Calculated properties

Formula  Symmetry  Method  Result
Nb4SnGeB2  P-6m2  r²SCAN  Nb 4d electron count per atom (filled states) 4.2; DOS-weighted average of E − EF over occupied Nb 4d states -2.71 eV; Sn 5s electron count per atom (filled states) 1.3; DOS-weighted average of E − EF over occupied Sn 5s states -7.84 eV; Sn 5p electron count per atom (filled states) 2.6; DOS-weighted average of E − EF over occupied Sn 5p states -3.35 eV
Ca3PaPu2N6  C2/m  r²SCAN  ρλ along the worst axis 153 ×10⁻¹⁶ Ω m²; spin polarization of the current 100 %